Q: What does r2SCAN on HSE06 geometries give for the Si_La-V_O complex in hexagonal La2O3 (P-3m1) (net charge +2, electron spin 1/2, host O site with 6 bonds to La averaging 2.73 Å, symmetry close to Cs)?
A: The N↑ − N↓ summed over all La atoms is 0.72 electrons, the N↑ − N↓ summed over all O atoms is 0.28 electrons and the N↑ − N↓ summed over all Si atoms is 0.00 electrons.